Computed values

When CaAuGe in P-6m2 is calculated with r²SCAN, the incompressibility is 66 GPa.
When Rb2Y2NF5 in P4/mmm is calculated with r²SCAN, the E<sub>f</sub> is -3.23 eV per atom.